FeMnSr₂O₆ (No. 225) by PET-OMat-S (machine-learned potential) → lowest zone-centre optic mode frequency (negative when imaginary) -27.32 cm^-1
WTa₂C₃ (No. 12), uniaxial strain ∥ [010]: +1.2% by PET-OMAD-S (machine-learned potential) → elastic strain energy 1.673 meV/atom, σ_uniaxial (tensile > 0) 4.125 GPa